1. AgCrGeS4 [C2/m, #12]: DFT-r2SCAN cell volume per atom 21 Å^3/atom
2. Yb2Ag7 [Cmcm]: DFT-r2SCAN bulk elastic modulus 78 GPa